Computed values

Calculations on a (1 1 0)-oriented zincblende GaP surface (21.1 Å film) with PBEsol yield a conduction band minimum below the vacuum level of 4.34 eV. In the lab, the (110) surface of GaP (F-43m) shows an electron affinity of 3.45 eV (single crystal, (110) face, cleaved surface, approximate preliminary value, photoemission).

With MACE-MPA-0 (machine-learned potential), we obtain for tetragonal Cs2AgInBrCl5 (space group I4mm, #107) a polycrystalline transverse sound velocity of 1.457 km s⁻¹ and a θD from the mean sound velocity of 154.0 K.

Calculations on a strontium dopant on a lutetium site in xenotime-type LuPO4 (1 in 6) with PBEsol yield a lattice parameter a of 6.865 Å, a lattice constant c of 6.011 Å, an average distance from the dopant site to its 8 nearest neighbors of 2.418 Å and a volume change per atom of 3.110 %.

Calculations on the (100) surface of ZrO2 (space group P42/nmc) (7.2 Å film) with LAK yield a conduction band minimum below the vacuum level of 2.14 eV. Experimentally, ZrO2 (phase not stated) has an electron affinity of 2.07 eV.

With PBE, we obtain for a (1 0 0)-oriented monoclinic Co2Al5 surface (space group C2/m, #12) (8.4 Å film) a γ_surf of 1.56 J/m².

Calculations on a neutral hafnium-on-tantalum antisite defect in rhombohedral HfTaC2 (space group R-3m, #166) (28-atom cell, from the pure elements) with MACE-MPA-0 (machine-learned potential) yield a defect formation energy of -0.57 eV.

With PBE, we obtain for S substituting for Br in CsK3Br4 (space group Im-3m) (1 in 16) a ΔE_sub of 2.95 eV.

With r2SCAN+SOC, we obtain for a tantalum dopant on a niobium site (next to 2 C and 4 N) in orthorhombic Nb2WCN2 (space group Amm2, #38) (1 in 10) a D(E) averaged from about 0.4 eV below to about 0.4 eV above EF of 0.146 states/eV per atom.

With PBE, we obtain for a neutral Re vacancy in VRe2TaO8 (space group Cmmm) (24-atom cell, from the pure elements) a defect formation energy of 1.25 eV.

Calculations on a sheet of MnPtS4 with HSEsol (remark: doubtful: the step to a band edge, which was taken from another method's bands, may not hold here) yield a conduction band minimum below the vacuum level of 5.62 eV.

Calculations on a sheet of GeSb2Te4 (space group R3m) (2 layers) with r²SCAN (remark: doubtful: the gap is so narrow that the bands may be crossed or inverted) yield a computed smallest valence-to-conduction band gap at the same k-point of 0.058 eV.

Calculations on the (0 0 1) surface of periclase (MgO) (6.3 Å film) with r²SCAN yield an ionization potential (IP) of 5.45 eV. In the lab, MgO (Fm-3m) shows an ionisation energy of 9.1 eV (UPS).

Calculations on a sheet of Sn2Ge2Se3S5 with SCAN yield a reciprocal of the direction-averaged inverse hole effective mass of 0.371 mₑ.

With PBE+D3(BJ), we obtain for Se (space group P3121) a lattice parameter a of 4.064 Å, a lattice constant c of 5.127 Å, a density ρ of 5.364 g/cm3, a mean nearest-neighbor separation of 2.441 Å and a mean interatomic distance between selenium and its 2 nearest neighbouring atoms of 2.441 Å. When it is measured, a = 4.364, c = 4.959 Å (trigonal A8, 298 K) and the density is 4.79 g/cm³ (hexagonal (metallic)).

Calculations on a sheet of 2H-GaS (1 layer) with HSE06@PBE yield a computed smallest valence-to-conduction band gap at the same k-point of 3.690 eV. Measurements on bulk GaS (P63/mmc) find a smallest direct gap of 2.83 eV (single crystal, 298 K, peak position, possibly excitonic, reflection peak).

Calculations on a (1 1 0)-oriented cubic Co surface (space group Fm-3m, #225) (6.2 Å film) with r2SCAN+rVV10 yield a magnetic moment of 1.87 μB/atom.

With LDA (VWN), we obtain for trigonal ZrWS2Se2 (space group P3m1, #156) a D(E) averaged from about 0.4 eV below to about 0.4 eV above EF of 0.264 states/eV per atom.

Calculations on Sc2In3AlN6 (space group P2/m) with LDA (remark: doubtful: it includes the strain energy of another functional's geometry) yield an E_form of -0.95 eV atom⁻¹.

Calculations on NaCuO2 (space group C2/m) with r2SCAN+D3(BJ)-ATM yield a GH of 39.36 GPa, a Young's modulus (Voigt–Reuss–Hill average) of 100.9 GPa, a ν_VRH of 0.281, a longitudinal sound velocity vl (polycrystalline) of 5.420 km s⁻¹, a polycrystalline transverse sound velocity of 2.990 km s⁻¹ and a θD from the mean sound velocity of 443.7 K.

Calculations on the (11-20) surface of Ni2Cu5 (space group R-3m) (5.1 Å film) with EAM (force field) yield a γ_surf of 2.50 J/m².

With PBEsol, we obtain for a (1 1 0)-oriented tetragonal NiCuAl2 surface (space group P4/mmm, #123) (4.1 Å film) (remark: doubtful: it includes the strain energy of another functional's geometry) a γ_surf of 1.54 J/m².

With PBE, we obtain for monoclinic CsTl3Pb4Br12 (space group Pm, #6) (remark: doubtful: the cell and its end members may not have kept one structure) a ΔH_mix relative to CsPbBr3 (Pnma) and TlPbBr3 (Pnma) of 2.343 meV per atom.

With MACE-MPA-0 (machine-learned potential), we obtain for a neutral P-on-Sb antisite in In2PSb (space group R3m) (28-atom cell, from the pure elements) a defect formation energy of -0.32 eV.

With LDA, we obtain for a hafnium dopant on a tantalum site in rhombohedral Li2TaNbO6 (space group R3, #146) (1 in 4) a total magnetization of the cell of 0.999 μB and a highest spin moment of any atom of 0.116 μB.